Simulation summary

an O vacancy with added H near the interface of amorphous HfO2 on amorphous SiO2, 0.3 Å into the amorphous HfO2 from interface 1
functional: HSE06
remark: one site in one model; a metastable level; its depth differs with its charge; this method missed its lab check
(0/-1) charge transition level above the VBM of amorphous HfO2: 3.16 eV

amorphous phase of In-Ga-Zn-O with 10:1:1 cation stoichiometry, In atom (with a share of the trapped electrons; neighbours O at 2.09, 2.10 and 2.17 Å; nearest metal In at 3.01 Å; 1.44 Å from the defect) at an O vacancy (charge 0; the missing O was bonded to 3 In; nearest metals In at 1.4 Å, In at 2.1 Å, In at 2.2 Å, In at 3.2 Å and In at 3.6 Å)
functional: r2SCAN ΔSCF
remark: not checked against measurements; a learned potential made the glass
XPS chemical shift ΔEb of the In 3d level relative to its mean in the defect-free film: -0.25 eV

N substituting for O at the 180° domain wall on (010) in ferroelectric orthorhombic (Pca2_1) Hf0.5Zr0.5O2, with the tetragonal pattern reversed and the polar layers in register, which is locally Pbca, cations ordered in planes that alternate along c, at +1% biaxial strain across the polar axis, charge -1, defect at (0.25, 0.75, 0.25) of the non-polar parent's cell, 3-fold O site, one defect per 53 Å² of wall, wall moving with oxygen crossing the cation plane
functional: PBEsol on r2SCAN+rVV10 geometries
remark: not checked against measurements; uncorrected for its images' field, which can attract the wall
domain-wall step barrier through the defect, easier direction: 0.759 eV
Ea for the wall step through the defect, harder direction: 0.814 eV
overall barrier to wall passage through the defect, lower-barrier direction: 0.817 eV
largest overall uphill energy for the domain wall to get past the defect, harder of the two directions: 0.849 eV

SiHCH3* dissociation to CH3* + SiH* on Mo3Si(110)-Si
functional: harmonic transition-state theory on r2SCAN+rVV10//rev-vdW-DF2
remark: the same calculation in rev-vdW-DF2 missed its lab check on barriers
log10 of the forward rate constant in s⁻¹ at 200 °C: -0.9
log10 of the forward rate constant in s⁻¹ at 300 °C: 1.4
log10 of the forward rate constant in s⁻¹ at 400 °C: 3.1
lg(k_rev/s⁻¹) at 300 °C, site-normalised, unit coverages: 4.0

Cu in Fm-3m, free-standing 5.01 nm thick (100) film, 28 atomic layers
functional: r2SCAN
remark: not checked against measurements
excess energy with respect to bulk at 0 K: 0.049 eV atom⁻¹
surface excess energy based on nominal area at 0 K: 1.70 J/m2

dissociative ionization of gas-phase MoOCl2 by electron impact to give MoOCl⁺ + Cl + 2e⁻
functional: PBE0-D3(BJ)//ωB97X-D3(BJ)
remark: not checked against measurements
thermochemical threshold at 0 K: 12.70 eV

loss of one H atom from adsorbed CH2NCCH to the Ni/Si-terminated NiSi(111) surface, leaving CH2NCC* and H*
functional: harmonic transition-state theory on RPBE//rev-vdW-DF2
remark: the surface itself rearranges; the barrier may be too low, as DFT didn't follow the whole path
log10 of the forward rate constant in s⁻¹ at 200 °C: -3.8
log10 of the forward rate constant in s⁻¹ at 300 °C: -0.8
log10 of the forward rate constant in s⁻¹ at 400 °C: 1.3
lg(k_rev/s⁻¹) at 300 °C, site-normalised, unit coverages: 3.9
log10 of the reactive sticking coefficient at 300 °C: 0.0

Sn-doped anatase TiO2 (7 Sn replacing Ti per 8 f.u.), single quasi-random structure, sp. gr. P-42m, a ≤ b (ideal anatase axes), single domain at 0 K, cell fixed at its stress-free shape and volume
functional: r2SCAN+rVV10 with PBEsol's Born charges and ε∞
remark: this method missed its lab check
orientationally averaged static dielectric constant: 11.2
static dielectric tensor component εaa: 12.0
static dielectric tensor component εbb: 12.0
static dielectric constant along c: 9.49

amorphous silicon oxycarbide with 9% C and no H (modelled as Si42C10O64), one CH4 molecule, at one cell's bottleneck, in a ring of 8 Si, 2 C and 6 O atoms, centred 1.42 Å from the nearest atom of the undisturbed glass, closest contact H to O 2.03 Å
functional: PBE0-D3(BJ) on r2SCAN+rVV10 geometries
remark: not checked against measurements; the glass is a bond-switching model
permeation activation energy EP (maximum along the most favorable pathway through the glass, measured from the free gas): 4.32 eV
overall diffusion barrier along the optimal minimum-energy path (MEP) through the glass, referenced to the lowest-energy site: 4.70 eV

monoclinic HfO2 (P21/c) in which lanthanum takes 6.25% of the metal sites by successively filling neighboring metal planes normal to the polar phase's c axis and is compensated by vacancies at 1.56% of the oxygen positions, Hf30La2O63 supercell, zero stress
functional: r2SCAN+rVV10
ECN(La): 5.7
mean bond distance of La to its bonded neighbours: 2.321 Å
ECN(Hf): 6.7
mean bond distance of Hf to its bonded neighbours: 2.129 Å
ECN(O): 3.4
mean bond distance of O to its bonded neighbours: 2.136 Å

bare (110) face of tungsten, reaction Zr(NMe2)4 → C8H23N4Zr* + H* (by C-H scission; Zr(NMe2)4 = tetrakis(dimethylamido)zirconium) at a full inhibitor layer of acetic acid (bound by AcOH → C2H3O2* + ½ H2; 7.4 per nm²), less one molecule per cell,, A = 1.48 nm² per cell
functional: optB88-vdW//r2SCAN+rVV10
remark: not checked against measurements; a product has no bond to the surface, and might desorb
energy of the adsorbed products relative to the separated reactants: 0.47 eV

isolated Mo adatom on H-covered Si(111) (H bound 1:1 to the top-layer Si atoms), surface reactions not excluded
functional: HSE06+D3(BJ)//r2SCAN+rVV10
remark: the same calculation in r2SCAN+rVV10 missed its lab check; it reacts with the surface, and a lower structure may well be missing
adsorption energy relative to the isolated gas-phase atom (positive = exothermic): 2.36 eV

a bilayer of α-In2Se3-type In2S3 (fourfold side down) midway between AbBcA BcCaB and AbBcA CaAbC stacking, sites lettered from the bottom, anions in capitals
functional: rev-vdW-DF2
remark: not checked against measurements; rough, as the gap is nearly or fully closed; a layer's own planes slip at some shifts, so it may keep its form only by symmetry
electrostatic potential jump from the vacuum below to the vacuum above: -2555.6 mV

a-SiCN:H (39 at.% H, Si36N22C28H54), reaction Si-C + CH3OH → Si-OCH3 + H-C of one molecule with one Si-C bond, site selected as typical, Si–C distance 1.9 Å, first shell of 1 N and 3 C for the attacked Si, 1 H and 3 Si for the leaving C, Si–C–neighbor angles 104°, 110°, 121°
functional: rev-vdW-DF2 on r2SCAN+rVV10 geometries
remark: barely checked against measurements; the glass is a bond-switching model; probably about 0.2 eV too low, to judge by coupled cluster on molecules
energy of the transition state with respect to the separated reactants (free molecule and glass): 2.63 eV
E_act with respect to the molecule's most favorable state next to the bond: 3.14 eV

amorphous In-Ga-Zn oxide (In:Ga:Zn = 2:1:3), Zn atom (bonded to 4 O; 3.81 Å from the defect) at an O vacancy holding one H (charge +1; as H on metal; the missing O was bonded to 1 In, 2 Ga and 1 Zn; nearest metals Ga at 1.8 Å, Zn at 2.0 Å, Ga at 2.3 Å, In at 2.6 Å and In at 3.3 Å)
functional: LAK on r2SCAN geometries
remark: such values missed their lab check; a learned potential made the glass
QCC C_Q for Zn-67: 17.7 MHz

amorphous phase of In-Ga-Zn-O with 3:2:1 cation stoichiometry, Ga atom (with a share of the trapped electrons; neighbours O at 1.87, 1.91 and 1.93 Å; nearest metal In at 2.68 Å; 1.56 Å from the defect) at an O vacancy holding one H (charge -1; as H on metal; the missing O was bonded to 3 In and 1 Ga; nearest metals Ga at 1.6 Å, In at 1.7 Å, In at 2.3 Å, In at 2.5 Å and Ga at 3.7 Å)
functional: HSE06 ΔSCF on r2SCAN geometries
remark: not checked against measurements; a learned potential made the glass; it may ionize in a larger cell; metals trap two of the electrons, and in HSE06 such forms are almost never as stable as charge +1; without the cell's charged background, about 0.2 eV higher per unit of positive charge
XPS chemical shift ΔEb of the Ga 2p level relative to its mean in the defect-free film: -0.95 eV

transformation of HCl plus Ge(OH)2(OGeH3)2 into GeH3(OH) plus GeCl(OH)2(OGeH3) under aqueous conditions, pure water as a continuum only, non-dissociated solutes at 1 mol/L
functional: ωB97M-V/C-PCM//B3LYP-D4
remark: checked against only a few measurements
Gibbs free energy of reaction at 25 °C: -25.7 kJ/mol

elementary step Ti(NH)Br* + H* → Ti(NH)* + HBr* on N/Ti-terminated TiN(100)
functional: RPBE//rev-vdW-DF2
remark: freeing the products takes more than this barrier; only an estimate, as no saddle converged; a reactant or product has no intact minimum
transition-state energy relative to the separately adsorbed reactants: 2.62 eV

the gas-phase addition MoOF4 + NH3 → Mo(NH2)(OH)F4
functional: CCSD(T)//ωB97X-D3(BJ)
remark: not checked against measurements
enthalpy change of the reaction at 298 K: 69.3 kJ/mol

zirconium arsenide Zr3As2 in Pnma, #62, r²SCAN geometry, b < c < a setting
functional: LAK + Boltzmann transport with a constant mean free path
remark: the same calculation in r2SCAN missed its lab check
1/(e·abs(mean RH)) at 295 K: 2.07 ×10²² cm⁻³
Hall mobility per nm of mean free path at 295 K: 0.956 cm2/V·s

(0001) surface of ruthenium carrying 1.0 F per nm² on the terrace, etch step *Ru + *F → RuF(g) (the Ru is an adatom, and takes F from the terrace), surface area of 1.01 nm² per cell
functional: r2SCAN+rVV10
remark: not checked against measurements; the open-shell product is less sure; the saddle may be that of another motion
overall activation energy with desorption included, taken as the largest climb from any state to a later one: 5.11 eV

indium gallium zinc oxide InGaZnO4 in P2/m, #10, (Al(Ga)–v(Ga)) defect complex, Ga/Zn row ordering, q = -3
functional: r2SCAN
q_Bader(Zn) for one atom 4.3 Å from the defect center: 1.32 e

P63mc phase of GaN incorporating 1.2×10²¹ S atoms per cm³ in place of 2.78% of its N atoms, periodic neutral impurities, r2SCAN lattice of the undoped host, spin-orbit coupling neglected
functional: TASK on r2SCAN geometries
remark: not checked against measurements
doping-induced valence band edge shift (aligned at the host cores): -0.044 eV
retained spectral weight at the valence band maximum (VBM): 98 %
projection of the VBM state onto S: 1.4 %
shift of the conduction band minimum on doping, referenced to the host atomic cores: -0.043 eV
spectral weight retained by the conduction band edge: 97 %
S-projected weight of the conduction-band edge: 0.8 %

otherwise H-covered Si(001)-2×1, with its top layer of Ge, reaction SiH2* → Si* + H2(g) (elimination from an adsorbed fragment; the group's H leaves with one of its own H atoms) bridging the two atoms of one dimer (Ge and Ge), 2.36 nm² cell
functional: rev-vdW-DF2//r2SCAN+rVV10
remark: not checked against measurements
reaction energy with products at infinite separation: 1.25 eV
pre-desorption reaction energy (to adsorbed products): 1.22 eV
energy cost of desorbing the gaseous product from the surface: 0.03 eV

bare (0001) face of cobalt, reaction Ru(EtCp)2 → Ru(EtCp)* + EtCp* (Ru(EtCp)2 = bis(ethylcyclopentadienyl)ruthenium) at a full inhibitor layer of acetylacetone (enol) (bound by Hacac → C5H7O2* + ½ H2; 2.7 per nm²), cell footprint 1.47 nm², gas pressure set to 10 Pa
functional: transition-state theory on optB88-vdW//r2SCAN+rVV10
remark: not checked against measurements; from a constrained structure, not a true saddle; with estimated vibrations
decadic logarithm of the rate coefficient in s⁻¹ for reaction out of the adsorbed state at 250 °C: -34.0

an adlayer of NH on Pt(111), 1.29 nm² cell
functional: RPBE//rev-vdW-DF2
remark: the surface itself rearranges
E_f per adsorbate at 9.3 nm⁻² (average, referenced to NH3(g) and H2(g)): 1.64 eV
E_f per adsorbate at 11.7 nm⁻² (average, referenced to NH3(g) and H2(g)): 1.87 eV

(Ca, Mo)-codoped t-ZrO2 (P42/nmc) with dopants on 3.12% and 3.12% of cation sites, respectively, zero external stress, random alloy modelled by one Zr30CaMoO64 SQS
functional: PBEsol
remark: not checked against measurements
direction-averaged optical permittivity: 5.59

gas-phase reaction TiF4 + N2H4 → Ti(NH2NH)F3 + HF
functional: ωB97X-D3(BJ)
ΔS‡(298 K, 1 bar) relative to separated reactants on the singlet surface: -158.3 J/(mol K)
ZPE(TS) − ΣZPE(isolated reactants) for the singlet path: -1.6 kJ/mol

gaseous CrOF3⁺, singlet, cation of: trifluorooxochromium
functional: ωB97X-D3(BJ)
zero-point vibrational energy (ZPVE): 0.340 eV
lowest harmonic frequency: 234 1/cm
largest harmonic wavenumber: 1270 1/cm

the transition state of the gas-phase abstraction TiF4 + CH3 → TiF3 + CH3F, doublet path
functional: ωB97X-D3(BJ)
length of the breaking Ti–F bond: 1.85 Å
breaking-bond Ti-F MBO: 0.61
C···F separation in the nascent bond: 1.89 Å
Mayer bond order between the bond-forming C and F atoms: 0.27

cobalt silicide CoSi2 in Fm-3m, #225, fluorite structure, [111] tension superimposed on a constant hydrostatic tension of 2 GPa, other stress components relaxed, stress and strain relative to the hydrostatic state
functional: r2SCAN
remark: the structure may change to another form before the highest stress
ΔV/V0 at 22.5% tensile strain: 10.8 %

hafnium zirconium oxide HfZrO4 in Pc, #7, (v(O)–H(i)) defect complex, polar orthorhombic polymorph, (001) planes occupied alternately by hafnium and zirconium, defect of net charge -1 at the oxygen position 2.13 to 2.25 Å from 2 Hf and 2.13 to 2.26 Å from 2 Zr
functional: r2SCAN
q_Bader(O) for one atom 3.6 Å from the defect center: -1.33 e
q_Bader(O) for one atom 3.7 Å from the defect center: -1.34 e
q_Bader(Zr) for one atom 3.7 Å from the defect center: 2.66 e
q_Bader(O) for one atom 4.2 Å from the defect center: -1.33 e